Computed values

formula	symmetry	system	functional	remark	energy of the lowest plasmon for the best-conducting or the mean polarisation [eV]
Hg₄Mg₅Sb	P4/mmm	-	r2SCAN+rVV10, for the best-conducting or the mean polarisation	-	10.26
Lu2Pt	Pnma	-	r2SCAN, for the best-conducting or the mean polarisation	-	13.89
CsCu₄Se₃	P4/mmm	-	r2SCAN+rVV10, for the best-conducting or the mean polarisation	-	1.03
GeLi₂Tl	Fm3̄m	-	r2SCAN, for the best-conducting or the mean polarisation	-	11.78
CaCu₂Ga₂	I4/mmm	wavelength: 633, thickness: 10	PBEsol, for the best-conducting or the mean polarisation	-	12.57
C14 Os₂Y	-	-	r2SCAN, for the best-conducting or the mean polarisation	-	15.61
CaY2S3	P-3m1	-	r2SCAN, for the best-conducting or the mean polarisation	-	2.57
Sr5Au4Te3	P-3m1	-	r2SCAN+rVV10, for the best-conducting or the mean polarisation	-	1.22
Sc₂Sn₇	Immm	-	r2SCAN, for the best-conducting or the mean polarisation	-	14.93
half-Heusler MgNiSb	F4̄3m	wavelength: 250, thickness: 10	PBEsol, for the best-conducting or the mean polarisation	above a zero of ε1 at 1.64 eV that is too damped to count	15.17
In₂PtSr	Cmcm	-	r2SCAN, for the best-conducting or the mean polarisation	-	11.24
NiSiTh	I4₁md	-	r2SCAN, for the best-conducting or the mean polarisation	above a zero of ε1 at 0.68 eV that is too damped to count	15.11
HfSc₃Se₅	Cm	-	r2SCAN+rVV10, for the best-conducting or the mean polarisation	above a zero of ε1 at 1.84 eV that is too damped to count	19.29
KTa3S6	R-3	-	r2SCAN+rVV10, for the best-conducting or the mean polarisation	-	2.56
cubic Laves phase Ni₂Y	-	-	r2SCAN, for the best-conducting or the mean polarisation	-	13.00
LiSnSb	F-43m	wavelength: 250, thickness: 10	PBEsol, for the best-conducting or the mean polarisation	-	4.32
Th3Si2	P4/mbm	-	r2SCAN, for the best-conducting or the mean polarisation	above a zero of ε1 at 1.00 eV that is too damped to count	14.70
full-Heusler LiPd₂Si	-	-	r2SCAN, for the best-conducting or the mean polarisation	-	18.00
RbK2PtGe4	Pmmn	wavelength: 633, thickness: 10	r2SCAN+rVV10, for the best-conducting or the mean polarisation	above a zero of ε1 at 1.08 eV that is too damped to count	4.23
Sc2TaAlC2	P63/mmc	-	r2SCAN, for the best-conducting or the mean polarisation	above a zero of ε1 at 2.56 eV that is too damped to count	16.76
C16 copper dialuminide	-	-	r2SCAN, for the best-conducting or the mean polarisation	-	16.52
PtInAl	R-3m	wavelength: 633, thickness: 10	PBEsol, for the best-conducting or the mean polarisation	above a zero of ε1 at 2.61 eV that is too damped to count	14.07
PtAu2Al6	P-3m1	-	r2SCAN, for the best-conducting or the mean polarisation	-	2.55
ScSi₃Y₄	P3̄1m	wavelength: 633, thickness: 10	r2SCAN, for the best-conducting or the mean polarisation	-	14.48
AlPtSc	Pnma	-	r2SCAN, for the best-conducting or the mean polarisation	-	15.38
η-Ti3N2	R-3m	-	r2SCAN+rVV10, for the best-conducting or the mean polarisation	-	13.28
Al₁₀Au₃Pt₂	Immm	-	r2SCAN, for the best-conducting or the mean polarisation	-	2.66
ScSn₃	Cmcm	-	r2SCAN, for the best-conducting or the mean polarisation	-	14.32
YCuSi	P63/mmc	-	r2SCAN, for the best-conducting or the mean polarisation	above a zero of ε1 at 0.60 eV that is too damped to count	15.03
F₆HgIn₂Nb	R3̄	-	r2SCAN+rVV10, for the best-conducting or the mean polarisation	-	4.93
AlC₂Mo₂Ti	P6₃/mmc	wavelength: 633, thickness: 10	PBEsol, for the best-conducting or the mean polarisation	above a zero of ε1 at 0.80 eV that is too damped to count	22.90
NiSnTe	F4̄3m	wavelength: 633, thickness: 10	PBEsol, for the best-conducting or the mean polarisation	-	16.01